{"compound": "FeCo2Pd", "space_group": "Pmmm, orthorhombic", "method": "r2SCAN", "computed E_g [eV]": 0.00}
{"compound": "MoSi2-type Hf2Cu", "method": "PBE+SOC", "computed E_g [eV]": 0.00}